Simulation summary

With WC, we obtain for the Fe-Pb compound Fe₅Pb (space group P4/mmm, #123) (spin polarisation off) (remark: doubtful: it includes the strain energy of another functional's geometry) an energy relative to the ferromagnetic start of 325.5 meV per Fe atom.
Calculations on C₄H₅BrN₂O (space group P1̄, #2) with rVV10 (remark: without LO-TO splitting) yield a highest zone-center phonon of 3489 cm⁻¹.
With MACE-MPA-0 (machine-learned potential), we obtain for the Ag-Cu compound Ag₇Cu₃ (space group C2/m, #12) (remark: without LO-TO splitting) a highest zone-center phonon of 201 cm⁻¹.
Calculations on the Ag-Cu-In compound AgCu₃In (space group P1̄, #2) with PBEsol yield a lattice constant a of 4.827 Å, a lattice constant b of 4.949 Å, a lattice constant c of 6.730 Å, a density of 9.452 g/cm³ and a mean distance to the nearest neighbour of 2.551 Å.
With PBEsol, we obtain for Zr3TaMn8 (space group R3m) (spins ferromagnetic) a magnetic moment of 0.47 μB per atom.
Calculations on ZnPb₃Se₂Te₂ (space group R3m, #160) with r²SCAN yield an electron effective mass of 0.20 electron masses.
With rSCAN, we obtain for thallium cadmium chromium bromide (TlCdCrBr₆) (space group P312, #149) (in the unit cell of TlCdCrCl₆) a magnetic moment of 0.33 μB per atom.
With r²SCAN, we obtain for YPtSiGe (space group Cm, #8) a density of 8.493 g/cm³, a mean distance to the nearest neighbour of 2.593 Å, a lattice constant a of 17.13 Å, a lattice constant b of 4.131 Å, a lattice constant c of 8.505 Å and a β of the conventional cell of 90.01 °.